| formula | space group | method | result |
|---|---|---|---|
| MgIrIn | Pmmm | r2SCAN | interband ε_2 at 3 eV 4.6; interband ε_2 at 5 eV 9.0 |
| TaCo2B2 | P21/m | r2SCAN | interband ε_2 at 3 eV 17; interband ε_2 at 5 eV 10 |
| LaZrAl4 | F-43m | r2SCAN | interband ε_2 at 3 eV 19; interband ε_2 at 5 eV 9.4 |
| La2Mg4IrPt | Amm2 | r2SCAN | interband ε_2 at 3 eV 13; interband ε_2 at 5 eV 5.1 |
| Ba2Zn6Si3 | P-62m | r2SCAN | interband ε_2 at 0.5 eV 6.5; interband ε_2 at 0.75 eV 15; interband ε_2 at 1 eV 16; interband ε_2 at 1.25 eV 16; interband ε_2 at 1.5 eV 12; interband ε_2 at 2 eV 29 |
| Zr7Ir3 | P63mc | r2SCAN | interband ε_2 at 3 eV 16; interband ε_2 at 5 eV 10 |
| Ni3Ir | C2/m | r2SCAN | interband ε_2 at 0.5 eV 118; interband ε_2 at 0.75 eV 93; interband ε_2 at 1 eV 66; interband ε_2 at 1.25 eV 50; interband ε_2 at 1.5 eV 40; interband ε_2 at 2 eV 27 |
| Ta6MoMn5 | Cmmm | r2SCAN | interband ε_2 at 3 eV 28; interband ε_2 at 5 eV 17 |